Relaxed structures from a DFT study of the reaction N-H* + Co(iPr-amd)2 → N-Co(iPr-amd)* + HiPr-amd (first ligand exchange; iPr-amd = N,N'-diisopropylacetamidinato) on β-Si3N4(0001) with 6.0 NH2 and 6.0 NH per nm²

They can include metastable forms and reference structures, such as a clean host or a free molecule. Learned potentials proposed many of the starting structures, and made any amorphous part.

A slab (C8CoH61N71Si45, net moment 1 μB), relaxed in r2SCAN+rVV10 with the first 60 atoms held:
186
Lattice="13.1581 0 0 -6.5791 11.3953 0 0 0 30" pbc="T T F"
H 10.907 0.976 6
H 6.859 1.361 6
H 1.971 1.461 6
H 4.328 4.775 6
H 0.28 5.159 6
H 8.55 5.26 6
H -2.251 8.573 6
H 6.859 8.958 6
H 1.971 9.058 6
H 4.546 1.866 6.36
H -0.657 2.727 6.36
H 9.269 3.005 6.359
H -2.033 5.664 6.36
H 5.922 6.525 6.36
H 2.689 6.803 6.359
H 4.546 9.463 6.36
H -0.657 10.323 6.36
H -3.89 10.602 6.359
N 8.772 0 7.197
Si 10.487 0.212 7.197
Si 7.731 1.379 7.197
Si 1.52 2.207 7.197
N -0.203 2.392 7.197
N 4.609 2.426 7.197
N 8.752 2.779 7.197
N 2.193 3.798 7.197
Si 3.908 4.011 7.197
Si 1.152 5.177 7.197
Si 8.099 6.006 7.197
N -1.97 6.225 7.197
N 6.376 6.191 7.197
N 2.173 6.577 7.197
N -4.386 7.597 7.197
Si -2.672 7.809 7.197
Si 7.731 8.975 7.197
Si 1.52 9.804 7.197
N -0.203 9.989 7.197
N 4.609 10.023 7.197
N -4.406 10.375 7.197
N 4.386 0 8.649
N 10.985 1.02 8.649
N 1.97 1.372 8.649
N 6.783 1.406 8.649
Si 5.059 1.591 8.649
Si -1.152 2.42 8.649
Si 9.251 3.586 8.649
N -2.193 3.799 8.649
N 4.406 4.818 8.649
N 0.203 5.205 8.649
N 8.549 5.171 8.649
Si -1.52 5.389 8.649
Si 5.427 6.218 8.649
Si 2.672 7.384 8.649
N 4.386 7.597 8.649
N -2.173 8.617 8.649
N 1.97 8.969 8.649
N 6.782 9.003 8.649
Si 5.059 9.188 8.649
Si -1.152 10.017 8.649
Si -3.908 11.183 8.649
N 8.773 0.001 10.114
Si 10.493 0.201 10.09
Si 7.739 1.387 10.099
Si 1.505 2.205 10.101
N -0.218 2.4 10.094
N 4.613 2.408 10.096
N 8.754 2.797 10.096
N 2.191 3.795 10.129
Si 3.911 3.996 10.1
Si 1.161 5.19 10.101
Si 8.09 6.006 10.1
N -1.955 6.215 10.095
N 6.364 6.185 10.098
N 2.179 6.592 10.097
N -4.382 7.595 10.121
Si -2.664 7.798 10.1
Si 7.737 8.979 10.095
Si 1.51 9.806 10.106
N -0.219 9.985 10.097
N 4.622 10.011 10.105
N -4.403 10.386 10.098
N 10.948 1.058 11.524
Si -1.169 2.423 11.547
Si 5.405 6.208 11.547
N 6.796 8.967 11.544
N 1.939 1.367 11.558
N 6.795 1.411 11.551
Si 5.077 1.575 11.554
Si 9.249 3.605 11.551
N 4.397 4.801 11.555
N 0.221 5.218 11.558
N 8.556 5.187 11.553
Si -1.498 5.397 11.558
Si 2.671 7.412 11.556
N 4.385 7.597 11.641
N -2.175 8.597 11.558
N 1.97 8.987 11.561
Si 5.073 9.197 11.597
Si -1.159 9.997 11.56
Si -3.921 11.188 11.567
N -2.192 3.814 11.658
N -2.199 11.385 11.66
Si 10.463 0.18 12.935
N -0.174 2.438 12.95
N 4.575 2.444 12.936
N 8.729 2.733 12.932
N 6.424 6.173 12.922
N 2.173 6.529 12.937
N -0.157 9.977 12.94
Si 7.722 1.346 13.015
Si 1.53 2.207 13.016
Si 3.894 4.006 13.009
Si 1.152 5.169 13.018
Si 8.114 5.99 13.022
N -1.995 6.257 12.95
Si -2.674 7.823 13.024
Si 7.727 8.924 12.981
N 4.67 10.098 12.962
N -4.423 10.301 12.954
Si 1.542 9.792 13.054
N 2.197 11.39 13.128
N 2.189 3.798 13.174
N 8.779 7.576 13.176
H 4.153 1.813 13.617
H -0.451 3.204 13.569
H -2.391 5.62 13.638
H -3.657 10.249 13.626
H -0.514 10.617 13.646
H 9.388 2.838 13.694
H 2.869 6.601 13.672
H 5.885 6.269 13.773
N 6.77 1.263 14.439
N 2.123 1.373 14.402
H 11.764 1.581 14.387
N 0.156 5.081 14.435
N -2.265 8.728 14.44
N 6.691 8.974 14.425
N 11.081 0.832 14.458
N 4.389 4.84 14.454
N 8.625 5.17 14.459
H 6.021 8.213 14.507
H 1.774 0.438 14.563
H 8.221 4.264 14.649
H -0.488 5.844 14.589
H -1.289 8.923 14.613
N 1.902 9.055 14.553
Co 5.537 10.522 14.605
H 6.054 1.935 14.654
H 1.591 8.102 14.675
H 5.327 4.638 14.776
H 2.839 9.156 14.933
H 7.148 0.79 15.245
H 10.409 0.997 15.197
H 3.751 4.725 15.23
H 2.112 1.913 15.256
H 0.664 4.859 15.281
H 8.614 5.749 15.287
H -2.728 8.415 15.282
H 7.245 8.931 15.279
H -0.033 1.247 16.021
H 3.301 6.83 15.977
H 5.83 6.317 16.281
N 5.992 10.749 16.47
N 4.914 8.756 16.74
H 1.973 0.087 16.907
C -0.124 0.66 16.94
C 3.253 7.031 17.05
H 2.462 7.764 17.218
C 5.702 6.53 17.346
C 5.566 9.753 17.282
H 11.044 1.409 17.369
C 1.293 0.664 17.537
C 4.598 7.579 17.52
H 1.669 1.691 17.598
H 2.995 6.106 17.575
H 6.655 6.901 17.731
C 12.04 1.431 17.817
H -0.811 2.477 17.904
H 5.465 5.594 17.861
H 1.342 0.249 18.543
H 4.502 7.787 18.597
H 11.956 1.025 18.825
C 5.841 9.787 18.776
H 6.386 8.892 19.08
H 6.419 10.647 19.085
H 4.901 9.793 19.332

A slab (C8CoH61N71Si45, net moment 1 μB), relaxed in r2SCAN+rVV10 with the first 60 atoms held:
186
Lattice="13.1581 0 0 -6.5791 11.3953 0 0 0 30" pbc="T T F"
H 10.907 0.976 6
H 6.859 1.361 6
H 1.971 1.461 6
H 4.328 4.775 6
H 0.28 5.159 6
H 8.55 5.26 6
H -2.251 8.573 6
H 6.859 8.958 6
H 1.971 9.058 6
H 4.546 1.866 6.36
H -0.657 2.727 6.36
H 9.269 3.005 6.359
H -2.033 5.664 6.36
H 5.922 6.525 6.36
H 2.689 6.803 6.359
H 4.546 9.463 6.36
H -0.657 10.323 6.36
H -3.89 10.602 6.359
N 8.772 0 7.197
Si 10.487 0.212 7.197
Si 7.731 1.379 7.197
Si 1.52 2.207 7.197
N -0.203 2.392 7.197
N 4.609 2.426 7.197
N 8.752 2.779 7.197
N 2.193 3.798 7.197
Si 3.908 4.011 7.197
Si 1.152 5.177 7.197
Si 8.099 6.006 7.197
N -1.97 6.225 7.197
N 6.376 6.191 7.197
N 2.173 6.577 7.197
N -4.386 7.597 7.197
Si -2.672 7.809 7.197
Si 7.731 8.975 7.197
Si 1.52 9.804 7.197
N -0.203 9.989 7.197
N 4.609 10.023 7.197
N -4.406 10.375 7.197
N 4.386 0 8.649
N 10.985 1.02 8.649
N 1.97 1.372 8.649
N 6.783 1.406 8.649
Si 5.059 1.591 8.649
Si -1.152 2.42 8.649
Si 9.251 3.586 8.649
N -2.193 3.799 8.649
N 4.406 4.818 8.649
N 0.203 5.205 8.649
N 8.549 5.171 8.649
Si -1.52 5.389 8.649
Si 5.427 6.218 8.649
Si 2.672 7.384 8.649
N 4.386 7.597 8.649
N -2.173 8.617 8.649
N 1.97 8.969 8.649
N 6.782 9.003 8.649
Si 5.059 9.188 8.649
Si -1.152 10.017 8.649
Si -3.908 11.183 8.649
N 8.769 0.001 10.12
Si 10.49 0.205 10.096
Si 7.735 1.388 10.1
Si 1.503 2.204 10.1
N -0.22 2.392 10.096
N 4.614 2.412 10.101
N 8.754 2.793 10.094
N 2.19 3.792 10.12
Si 3.908 4.001 10.101
Si 1.157 5.183 10.098
Si 8.095 6.005 10.097
N -1.955 6.217 10.094
N 6.37 6.185 10.094
N 2.18 6.584 10.097
N -4.378 7.596 10.118
Si -2.661 7.799 10.1
Si 7.741 8.978 10.089
Si 1.512 9.804 10.109
N -0.22 9.988 10.103
N 4.62 10.018 10.097
N -4.399 10.386 10.102
N 10.948 1.049 11.539
Si 9.255 3.602 11.546
N 0.211 5.195 11.546
N 8.578 5.186 11.541
Si 5.415 6.215 11.547
N 6.793 8.962 11.53
N 1.933 1.364 11.558
N 6.788 1.419 11.555
Si 5.068 1.594 11.571
Si -1.17 2.417 11.553
N 4.382 4.82 11.554
Si -1.5 5.39 11.552
Si 2.683 7.397 11.555
N 4.392 7.6 11.602
N -2.172 8.603 11.56
N 1.979 8.982 11.564
Si 5.069 9.193 11.577
Si -1.158 10.005 11.57
Si -3.927 11.188 11.575
N -2.191 3.808 11.654
N -2.203 11.394 11.684
N 8.744 2.73 12.931
N 6.42 6.168 12.93
N -1.994 6.256 12.946
N 2.181 6.527 12.939
Si 10.477 0.174 12.962
Si 7.729 1.353 13.009
Si 1.515 2.214 13.007
N -0.189 2.417 12.961
N 4.558 2.474 12.956
Si 3.862 4.039 13.008
Si 1.142 5.186 13.01
Si 8.108 5.982 13.007
Si -2.68 7.817 13.015
Si 7.718 8.912 12.966
Si 1.554 9.798 13.039
N -0.151 9.986 12.961
N 4.653 10.073 12.951
N -4.447 10.302 12.967
N 2.161 3.804 13.128
N 2.201 11.394 13.135
N 8.774 7.57 13.159
H 4.096 1.837 13.609
H -0.476 3.17 13.589
H -2.399 5.618 13.629
H -3.676 10.231 13.632
H -0.471 10.692 13.625
H 9.419 2.817 13.681
H 5.887 5.764 13.712
H 2.243 7.152 13.749
H 5.989 8.03 14.174
N 6.728 1.275 14.405
N 2.128 1.405 14.402
N 4.441 4.844 14.446
N 0.163 5.121 14.435
N 8.632 5.162 14.44
N -2.289 8.732 14.43
N 6.602 8.829 14.359
N 11.092 0.747 14.514
H 11.785 1.485 14.536
H 6.02 1.982 14.522
N 1.989 8.93 14.474
H 1.786 0.468 14.561
H 8.225 4.255 14.622
H -0.498 5.869 14.586
H -1.326 9 14.569
Co 5.507 10.4 14.608
H 3.826 5.552 14.824
H 1.208 8.622 15.037
H 2.697 9.355 15.073
H 2.08 1.953 15.25
H 4.735 4.22 15.184
H 7.117 8.578 15.198
H 10.467 0.742 15.317
H 7.174 1.015 15.272
H 0.672 4.897 15.279
H 8.595 5.741 15.268
H -2.72 8.41 15.285
H -5.273 10.506 15.886
H 1.135 10.734 16.341
N 5.953 10.531 16.488
N 3.707 10.492 16.937
C -5.79 10.551 16.853
H 0.825 1.313 16.975
H 8.263 0.849 17.096
H 7.522 8.395 17.169
H 1.951 8.488 17.299
C 1.418 11.201 17.288
H 2.362 0.54 17.414
C 4.941 10.562 17.381
C 1.274 0.464 17.493
C -5.272 9.321 17.621
H -4.179 9.308 17.599
C 2.61 10.462 17.886
H 0.555 11.183 17.959
C 2.225 9.016 18.216
H 1.013 0.544 18.548
H 3.065 8.48 18.662
H 7.581 9.303 18.666
H 2.85 10.967 18.833
H 1.381 8.973 18.909
C 5.219 10.695 18.869
H 6.266 10.616 19.121
H 11.445 0.27 19.226
H 4.68 9.931 19.431

A slab (C8CoH61N71Si45, net moment 1 μB), relaxed in r2SCAN+rVV10 with the first 60 atoms held:
186
Lattice="13.1581 0 0 -6.5791 11.3953 0 0 0 30" pbc="T T F"
H 10.907 0.976 6
H 6.859 1.361 6
H 1.971 1.461 6
H 4.328 4.775 6
H 0.28 5.159 6
H 8.55 5.26 6
H -2.251 8.573 6
H 6.859 8.958 6
H 1.971 9.058 6
H 4.546 1.866 6.36
H -0.657 2.727 6.36
H 9.269 3.005 6.359
H -2.033 5.664 6.36
H 5.922 6.525 6.36
H 2.689 6.803 6.359
H 4.546 9.463 6.36
H -0.657 10.323 6.36
H -3.89 10.602 6.359
N 8.772 0 7.197
Si 10.487 0.212 7.197
Si 7.731 1.379 7.197
Si 1.52 2.207 7.197
N -0.203 2.392 7.197
N 4.609 2.426 7.197
N 8.752 2.779 7.197
N 2.193 3.798 7.197
Si 3.908 4.011 7.197
Si 1.152 5.177 7.197
Si 8.099 6.006 7.197
N -1.97 6.225 7.197
N 6.376 6.191 7.197
N 2.173 6.577 7.197
N -4.386 7.597 7.197
Si -2.672 7.809 7.197
Si 7.731 8.975 7.197
Si 1.52 9.804 7.197
N -0.203 9.989 7.197
N 4.609 10.023 7.197
N -4.406 10.375 7.197
N 4.386 0 8.649
N 10.985 1.02 8.649
N 1.97 1.372 8.649
N 6.783 1.406 8.649
Si 5.059 1.591 8.649
Si -1.152 2.42 8.649
Si 9.251 3.586 8.649
N -2.193 3.799 8.649
N 4.406 4.818 8.649
N 0.203 5.205 8.649
N 8.549 5.171 8.649
Si -1.52 5.389 8.649
Si 5.427 6.218 8.649
Si 2.672 7.384 8.649
N 4.386 7.597 8.649
N -2.173 8.617 8.649
N 1.97 8.969 8.649
N 6.782 9.003 8.649
Si 5.059 9.188 8.649
Si -1.152 10.017 8.649
Si -3.908 11.183 8.649
Si 10.496 0.201 10.108
Si 7.738 1.393 10.108
Si 1.504 2.208 10.102
N -0.223 2.386 10.096
N 4.63 2.415 10.099
N 8.757 2.794 10.098
N 2.194 3.797 10.13
Si 3.917 3.998 10.103
Si 1.16 5.188 10.102
Si 8.085 6.005 10.101
N -1.963 6.21 10.094
N 6.361 6.191 10.094
N 2.182 6.589 10.093
N -4.387 7.596 10.129
Si -2.666 7.796 10.1
Si 7.74 8.988 10.101
Si 1.505 9.809 10.093
N -0.218 9.994 10.089
N 4.62 10.013 10.092
N -4.397 10.39 10.095
N 8.773 0.004 10.155
N -2.169 8.603 11.55
N 1.962 8.981 11.53
Si -1.164 10.007 11.547
N 4.389 0.003 11.649
N 10.979 1.001 11.571
N 1.957 1.381 11.554
N 6.808 1.405 11.575
Si 5.082 1.587 11.563
Si -1.167 2.41 11.559
Si 9.241 3.599 11.563
N 4.412 4.806 11.555
N 0.215 5.217 11.554
N 8.528 5.173 11.557
Si -1.505 5.386 11.557
Si 5.417 6.21 11.556
Si 2.669 7.404 11.552
N 4.388 7.599 11.646
N 6.798 9.022 11.555
Si 5.078 9.184 11.552
Si -3.909 11.203 11.556
N 10.96 3.798 11.655
N -0.145 2.437 12.925
N 4.557 2.462 12.934
N 8.757 2.705 12.947
N 6.425 6.227 12.936
N -2.013 6.258 12.935
N 2.164 6.536 12.931
N -0.148 10.009 12.916
N 4.565 10.045 12.931
N -4.405 10.334 12.94
Si 1.546 2.22 13.015
Si 3.898 4.037 13.02
Si 1.143 5.17 13.02
Si 8.121 6.024 13.011
Si -2.675 7.832 13.017
Si 7.725 8.971 13.018
Si 1.533 9.753 13.015
Si 10.508 0.226 13.054
Si 7.711 1.355 13.06
N 2.195 3.81 13.184
N -4.381 7.612 13.176
N 2.203 11.374 13.364
H 4.143 1.829 13.618
H 9.521 2.671 13.622
H -0.489 3.108 13.612
H -2.428 5.629 13.622
H 2.899 6.524 13.636
H 6.085 6.906 13.616
H 4.138 9.414 13.611
H -3.647 10.288 13.621
H -0.494 10.654 13.625
N 11.01 1.141 14.419
N 6.669 1.282 14.423
N 2.098 1.388 14.426
N 4.339 4.938 14.427
N 0.145 5.098 14.431
N 8.695 5.198 14.409
N -2.233 8.731 14.425
N 6.725 8.891 14.425
N 2.133 9.048 14.419
H 11.997 1.341 14.498
H 8.386 4.248 14.545
H 1.785 0.437 14.559
H 5.993 2.015 14.571
H 5.317 5.146 14.571
H -0.509 5.855 14.573
H -1.252 8.909 14.591
H 6.043 9.621 14.575
H 1.901 8.129 14.753
H 7.082 0.941 15.282
H 10.591 0.906 15.313
H 2.031 1.924 15.28
H 3.892 4.636 15.282
H 0.648 4.883 15.281
H 8.644 5.725 15.269
H -2.698 8.434 15.271
H 7.209 8.649 15.278
Co 2.338 10.523 15.448
H 8.376 2.702 15.722
H 4.044 7.777 15.766
H 10.059 2.882 16.224
H 1.55 7.189 16.445
C 9.03 2.851 16.581
C 4.245 7.868 16.835
N 9.055 0.428 16.993
H 8.791 3.816 17.032
H 5.061 8.582 16.96
N 2.587 9.649 17.112
H 4.574 6.895 17.21
H 6.646 1.719 17.341
C 1.858 7.336 17.482
C 8.8 1.738 17.585
C 3.002 8.344 17.584
C 2.674 10.767 17.799
H 2.168 6.368 17.883
H 0.988 7.683 18.041
C 7.378 1.818 18.147
H 9.503 1.902 18.413
H 7.207 2.775 18.646
H 3.265 8.431 18.645
H 7.19 1.017 18.865
C 2.986 10.816 19.269
H 4.029 10.54 19.443
H 9.404 0.408 19.691
H 2.365 10.104 19.814

A slab (C8CoH61N71Si45, net moment 3 μB), relaxed in r2SCAN+rVV10 with the first 60 atoms held:
186
Lattice="13.1581 0 0 -6.5791 11.3953 0 0 0 30" pbc="T T F"
H 10.907 0.976 6
H 6.859 1.361 6
H 1.971 1.461 6
H 4.328 4.775 6
H 0.28 5.159 6
H 8.55 5.26 6
H -2.251 8.573 6
H 6.859 8.958 6
H 1.971 9.058 6
H 4.546 1.866 6.36
H -0.657 2.727 6.36
H 9.268 3.005 6.359
H -2.033 5.664 6.36
H 5.922 6.525 6.36
H 2.69 6.803 6.359
H 4.546 9.463 6.36
H -0.657 10.323 6.36
H -3.89 10.602 6.359
N 8.772 0 7.197
Si 10.487 0.212 7.197
Si 7.731 1.378 7.197
Si 1.52 2.207 7.197
N -0.203 2.392 7.197
N 4.609 2.426 7.197
N 8.752 2.779 7.197
N 2.193 3.798 7.197
Si 3.908 4.011 7.197
Si 1.152 5.177 7.197
Si 8.099 6.006 7.197
N -1.97 6.225 7.197
N 6.376 6.19 7.197
N 2.173 6.577 7.197
N -4.386 7.597 7.197
Si -2.672 7.809 7.197
Si 7.731 8.975 7.197
Si 1.52 9.804 7.197
N -0.203 9.989 7.197
N 4.609 10.023 7.197
N -4.406 10.375 7.197
N 4.386 0 8.649
N 10.985 1.02 8.649
N 1.97 1.372 8.649
N 6.782 1.406 8.649
Si 5.059 1.591 8.649
Si -1.152 2.42 8.649
Si 9.251 3.586 8.649
N -2.193 3.798 8.649
N 4.406 4.818 8.649
N 0.203 5.205 8.649
N 8.549 5.171 8.649
Si -1.52 5.39 8.649
Si 5.427 6.218 8.649
Si 2.672 7.384 8.649
N 4.386 7.597 8.649
N -2.173 8.617 8.649
N 1.97 8.969 8.649
N 6.782 9.003 8.649
Si 5.059 9.188 8.649
Si -1.152 10.017 8.649
Si -3.908 11.183 8.649
N 8.772 0.001 10.124
Si 10.497 0.198 10.1
Si 7.742 1.392 10.098
Si 1.505 2.209 10.1
N -0.216 2.401 10.09
N 4.612 2.408 10.091
N 8.758 2.798 10.097
N 2.191 3.8 10.133
Si 3.912 3.995 10.096
Si 1.157 5.191 10.104
Si 8.088 6.008 10.103
N -1.963 6.215 10.095
N 6.364 6.19 10.091
N 2.182 6.59 10.096
N -4.388 7.601 10.138
Si -2.666 7.801 10.105
Si 7.729 8.989 10.107
Si 1.51 9.807 10.098
N -0.217 9.98 10.099
N 4.613 10.004 10.102
N -4.4 10.389 10.097
N 10.982 1.022 11.537
N 6.796 1.423 11.547
Si 5.078 1.576 11.546
Si -1.167 2.415 11.547
N 4.414 4.798 11.546
Si 5.414 6.207 11.543
N 1.957 1.377 11.554
Si 9.248 3.604 11.561
N -2.192 3.809 11.648
N 0.216 5.238 11.562
N 8.53 5.18 11.562
Si -1.506 5.394 11.56
Si 2.675 7.398 11.554
N -2.17 8.597 11.566
N 1.964 8.971 11.552
N 6.785 9.017 11.564
Si 5.052 9.204 11.602
Si -1.15 9.993 11.568
Si -3.906 11.199 11.555
N 4.388 7.59 11.651
N -2.184 11.382 11.653
N -0.149 2.445 12.919
N 4.547 2.434 12.919
N 8.754 2.737 12.949
N 6.423 6.224 12.925
N -2.031 6.255 12.945
N -4.405 10.331 12.944
Si 10.507 0.209 13.004
Si 7.726 1.372 13.01
Si 1.539 2.22 13.011
Si 3.899 4.008 12.995
Si 1.145 5.172 13.025
Si 8.116 6.008 13.025
N 2.184 6.537 12.955
Si -2.693 7.828 13.029
Si 7.72 8.974 13.009
Si 1.575 9.836 12.995
N -0.132 9.997 12.954
N 4.536 10.028 12.98
N 8.784 0.022 13.154
N 2.196 3.811 13.178
N 8.754 7.606 13.204
H 4.128 1.807 13.604
H 9.529 2.643 13.61
H -0.493 3.115 13.607
H -2.44 5.617 13.627
H 2.971 6.439 13.596
H 6.024 6.83 13.633
H -3.64 10.266 13.616
H -0.456 10.707 13.615
N 10.959 1.13 14.392
N 6.697 1.272 14.393
N 2.101 1.396 14.424
H 11.943 1.365 14.421
N 4.391 4.88 14.398
N 0.148 5.102 14.433
N 8.662 5.182 14.437
N -2.256 8.74 14.43
H 1.824 0.433 14.548
H 6.015 2.008 14.508
H 5.39 4.981 14.515
H 1.806 8.06 14.541
N 2.14 9.018 14.469
N 6.707 9.049 14.455
H 8.399 4.213 14.553
H -0.527 5.842 14.568
H -1.28 8.966 14.555
Co 4.275 9.164 14.698
H 6.51 10.018 14.694
H 10.708 0.604 15.232
H 7.197 1.101 15.253
H 2.011 1.922 15.282
H 3.97 4.542 15.252
H 0.638 4.885 15.289
H 8.593 5.7 15.301
H -2.682 8.427 15.291
H 7.151 8.623 15.261
H 1.863 9.545 15.295
H 5.846 6.659 15.611
H 3.085 6.467 15.914
H 9.093 1.751 16.098
N 4.432 8.688 16.612
C 5.827 6.662 16.698
H 11.56 1.888 16.848
N 3.696 10.832 16.864
H 5.878 5.627 17.045
C 3.293 6.559 16.981
H 7.963 0.79 17.085
C 8.861 1.412 17.109
H 6.719 7.185 17.055
C 4.575 7.364 17.209
H 3.367 5.555 17.411
C 4.151 9.737 17.419
H 2.449 7.07 17.451
C 10.022 0.614 17.691
H 8.649 2.289 17.726
C 11.268 1.495 17.824
H 12.107 0.924 18.227
H 4.692 7.445 18.292
H 11.077 2.343 18.487
H 9.706 0.32 18.7
C 4.409 9.613 18.912
H 5.359 9.111 19.095
H 3.63 9.03 19.409
H 4.454 10.583 19.395

A slab (C8CoH61N71Si45, net moment 3 μB), relaxed in r2SCAN+rVV10 with the first 60 atoms held:
186
Lattice="13.1581 0 0 -6.5791 11.3953 0 0 0 30" pbc="T T F"
H 10.907 0.976 6
H 6.859 1.361 6
H 1.971 1.461 6
H 4.328 4.775 6
H 0.28 5.159 6
H 8.55 5.26 6
H -2.251 8.573 6
H 6.859 8.958 6
H 1.971 9.058 6
H 4.546 1.866 6.36
H -0.657 2.727 6.36
H 9.269 3.005 6.359
H -2.033 5.664 6.36
H 5.922 6.525 6.36
H 2.689 6.803 6.359
H 4.546 9.463 6.36
H -0.657 10.323 6.36
H -3.89 10.602 6.359
N 8.772 0 7.197
Si 10.487 0.212 7.197
Si 7.731 1.379 7.197
Si 1.52 2.207 7.197
N -0.203 2.392 7.197
N 4.609 2.426 7.197
N 8.752 2.779 7.197
N 2.193 3.798 7.197
Si 3.908 4.011 7.197
Si 1.152 5.177 7.197
Si 8.099 6.006 7.197
N -1.97 6.225 7.197
N 6.376 6.191 7.197
N 2.173 6.577 7.197
N -4.386 7.597 7.197
Si -2.672 7.809 7.197
Si 7.731 8.975 7.197
Si 1.52 9.804 7.197
N -0.203 9.989 7.197
N 4.609 10.023 7.197
N -4.406 10.375 7.197
N 4.386 0 8.649
N 10.985 1.02 8.649
N 1.97 1.372 8.649
N 6.783 1.406 8.649
Si 5.059 1.591 8.649
Si -1.152 2.42 8.649
Si 9.251 3.586 8.649
N -2.193 3.799 8.649
N 4.406 4.818 8.649
N 0.203 5.205 8.649
N 8.549 5.171 8.649
Si -1.52 5.389 8.649
Si 5.427 6.218 8.649
Si 2.672 7.384 8.649
N 4.386 7.597 8.649
N -2.173 8.617 8.649
N 1.97 8.969 8.649
N 6.782 9.003 8.649
Si 5.059 9.188 8.649
Si -1.152 10.017 8.649
Si -3.908 11.183 8.649
N 8.766 0.001 10.116
Si 10.486 0.207 10.102
Si 7.737 1.395 10.097
Si 1.506 2.207 10.104
N -0.218 2.393 10.097
N 4.604 2.409 10.092
N 8.762 2.794 10.096
N 2.189 3.799 10.13
Si 3.908 3.997 10.099
Si 1.156 5.188 10.104
Si 8.087 6.007 10.101
N -1.959 6.213 10.095
N 6.361 6.186 10.094
N 2.179 6.591 10.096
N -4.382 7.597 10.126
Si -2.662 7.797 10.102
Si 7.742 8.986 10.098
Si 1.507 9.806 10.098
N -0.22 9.983 10.104
N 4.608 10.011 10.089
N -4.396 10.39 10.097
N 10.973 1.017 11.547
N 6.782 1.442 11.541
N 6.792 8.999 11.544
Si 5.072 9.173 11.535
N 1.956 1.379 11.561
Si 5.065 1.588 11.555
Si -1.165 2.403 11.559
Si 9.256 3.608 11.556
N -2.186 3.802 11.648
N 4.402 4.797 11.555
N 0.217 5.227 11.561
N 8.533 5.177 11.554
Si -1.502 5.388 11.559
Si 5.415 6.195 11.553
Si 2.667 7.391 11.56
N 4.386 7.585 11.647
N -2.168 8.596 11.563
N 1.963 8.971 11.557
Si -1.155 9.994 11.575
Si -3.911 11.199 11.561
N -2.186 11.387 11.667
N 4.553 2.452 12.938
N 8.75 2.756 12.945
N 6.416 6.2 12.938
N -2.022 6.251 12.939
N 4.553 10.06 12.886
N -4.42 10.322 12.937
Si 10.486 0.248 13.034
Si 7.715 1.403 12.994
Si 1.522 2.205 13.028
N -0.176 2.38 12.952
Si 3.883 4.021 13.016
Si 1.133 5.171 13.032
Si 8.112 5.996 13.021
N 2.17 6.541 12.96
Si -2.697 7.817 13.019
Si 7.717 8.955 13.006
Si 1.565 9.849 12.989
N -0.142 9.984 12.977
N 8.751 0.042 13.07
N 2.178 3.802 13.182
N 8.756 7.59 13.176
H 4.138 1.819 13.622
H 9.491 2.678 13.642
H -2.425 5.614 13.626
H 2.943 6.434 13.619
H 6.058 6.856 13.629
H -3.669 10.273 13.626
H -0.46 10.715 13.617
H -0.549 2.987 13.679
H 4.592 9.516 13.735
N 6.731 1.303 14.409
N 2.103 1.384 14.437
N 4.323 4.929 14.425
N 0.133 5.095 14.437
N 8.675 5.186 14.437
N -2.28 8.727 14.421
N 6.715 8.912 14.426
H 2.8 8.445 14.484
H 1.78 0.438 14.58
N 10.697 0.859 14.588
H 6.064 2.049 14.553
H 8.385 4.232 14.596
H 5.309 5.098 14.567
H -0.52 5.851 14.585
H -1.311 8.967 14.557
N 2.167 9.235 14.568
H 6.26 9.778 14.68
H 11.605 1.125 14.943
H 1.397 8.886 15.134
H 7.208 8.557 15.235
H 7.259 1.11 15.254
H 2.027 1.924 15.288
H 3.887 4.595 15.274
H 0.628 4.865 15.288
H 8.649 5.733 15.285
H -2.717 8.433 15.282
Co 2.961 11.051 15.609
H -0.688 10.722 15.813
H 6.258 11.052 16.37
H -0.279 9.222 16.68
C -0.662 10.24 16.791
H 6.127 1.585 17.054
H 11.918 1.872 17.106
H -1.689 10.177 17.159
N 1.572 11.101 17.236
H 5.972 9.59 17.327
C 6.171 10.661 17.387
N 3.786 11.072 17.451
C 0.212 11.035 17.749
H -6.033 10.819 17.895
C 6.2 1.031 17.992
C 11.881 1.492 18.13
C 2.611 11.168 18.065
C 5.038 11.378 18.109
H 5.196 0.96 18.42
H -0.329 1.721 18.624
H 11.086 2.03 18.649
H 6.827 1.608 18.674
H 0.204 10.496 18.706
H 5.021 11.016 19.148
C 2.512 11.313 19.561
H 9.622 0.813 19.887
H 1.487 11.381 19.911
H 2.992 10.463 20.052
